amorphous indium-antimony-tellurium-selenium (17 at.% In, 12 at.% Sb, 63 at.% Te and 8 at.% Se); r2SCAN+rVV10 (remark: a learned potential made the glass); mass density (ρ) 5.75 g/cc
amorphous boron-carbon (35 at.% B and 65 at.% C, density 2.583 g/cm³); r2SCAN+rVV10 (remark: a learned potential made the glass); harmonic specific heat at 500 K 1.42 J/(g K); harmonic specific heat at 600 K 1.59 J/(g K)
amorphous La55Si45 oxynitride with 29% N; a learned potential; mass density (ρ) 5.004 g/cc; number density (ρN) 67.290 atoms/nm³; ⟨CN_cation⟩ 5.722
a-(Al0.78La0.22)2O3; r2SCAN+rVV10 (remark: a learned potential made the glass); harmonic specific heat at 500 K 0.702 J/(g K); harmonic specific heat at 600 K 0.735 J/(g K)
amorphous germanium-arsenic-phosphorus-selenium (16 at.% Ge, 18 at.% As, 7 at.% P and 59 at.% Se); r2SCAN+rVV10 (remark: a learned potential made the glass); average BEC of As 1.34 e; average BEC of Ge 2.45 e; average BEC of P 0.74 e; average BEC of Se -1.16 e
a-Si-Y-B-O (cation ratio Si:Y:B = 56:31:13); r2SCAN+rVV10 (remark: a learned potential made the glass; this method failed its lab check; its conductivities tend to be low); 100 K thermal conductivity by the Allen-Feldman (AF) method 0.407 W m⁻¹ K⁻¹; 150 K thermal conductivity by the Allen-Feldman (AF) method 0.542 W m⁻¹ K⁻¹; 200 K thermal conductivity by the Allen-Feldman (AF) method 0.632 W m⁻¹ K⁻¹; 250 K thermal conductivity by the Allen-Feldman (AF) method 0.695 W m⁻¹ K⁻¹; 400 K thermal conductivity by the Allen-Feldman (AF) method 0.807 W m⁻¹ K⁻¹; 500 K thermal conductivity by the Allen-Feldman (AF) method 0.847 W m⁻¹ K⁻¹
amorphous La-doped SiO2 (22 cation % La); r²SCAN (remark: a learned potential made the glass); static dielectric constant 7.790
amorphous germanium-tellurium-selenium (31 at.% Ge, 17 at.% Te and 52 at.% Se); r2SCAN+rVV10 (remark: a learned potential made the glass; this method failed its lab check; its conductivities tend to be low); 600 K thermal conductivity by the Allen-Feldman (AF) method 0.141 W m⁻¹ K⁻¹
amorphous Ti67W24Si9 oxide; r2SCAN+rVV10 (remark: a learned potential made the glass; this method failed its lab check; its conductivities tend to be low); 600 K thermal conductivity by the Allen-Feldman (AF) method 0.959 W m⁻¹ K⁻¹
a-Al32.5La5.8B2.9O52.9N5.9; r2SCAN+rVV10 (remark: a learned potential made the glass); mass density (ρ) 3.682 g/cc; elastic modulus (E) 125.695 GPa; ⟨CN_cation⟩ 4.706; average bond length 1.952 Å; formation energy -3.052 eV/atom
amorphous arsenic-antimony-selenium (43 at.% As, 18 at.% Sb and 39 at.% Se); r2SCAN+rVV10 (remark: a learned potential made the glass; its conductivities tend to be high); minimum thermal conductivity at room temperature (Cahill-Pohl model) 0.28 W m⁻¹ K⁻¹; Cahill minimum lattice thermal conductivity κ_min at high temperature 0.29 W m⁻¹ K⁻¹; longitudinal sound velocity 2.32 km/s; transverse elastic wave velocity 1.26 km/s
a-Si24.2Al14.2O44.9N16.6; r²SCAN (remark: a learned potential made the glass); formation energy -2.404 eV/atom